DFT results

compound & symmetry & theory & result \\
\hline
(3-1-21)-oriented rhombohedral Ba$_{9}$O$_{2}$Pd$_{6}$ surface & R-3 & DFT-PBEsol & WF 2.40 eV \\
Y3HfN4 & Cmmm & DFT-r2SCAN & elongation of the equilibrium crystal shape 1.03; degree of flatness of the equilibrium particle shape 1.01; largest {hkl} Wulff area fraction 67 %; weighted surface energy γ̄ (Wulff shape) 1.24 J/m2; energy of formation for a particle 5 nanometres in size -1.812 eV atom⁻¹; particle sphericity from the Wulff construction 0.81 \\